[r2SCAN] Zr2NbSi2 [No. 127], (310) face: E_surf = 2.41 J/m^2
[r²SCAN+rVV10] InTe [No. 225], (311) face: E_surf = 0.44 J/m^2
[r2SCAN] η-Ta2N3 [Pnma], (101) surface: E_surf = 1.85 J/m^2
[r2SCAN] ZnScGaO4 [No. 74], (001) face: E_surf = 1.27 J/m^2
[r2SCAN] Ta2V3Mn [No. 166], (10-11) face, non-spin-polarized: E_surf = 3.40 J/m^2
[r²SCAN+rVV10] TaIr5Al4 [No. 123], (103) face: E_surf = 2.92 J/m^2
[r2SCAN] Zr3O3N2 [No. 63], (023) face: E_surf = 1.18 J/m^2
[r2SCAN] C14 Ti2Ni3Si, (10-11) face: E_surf = 2.36 J/m^2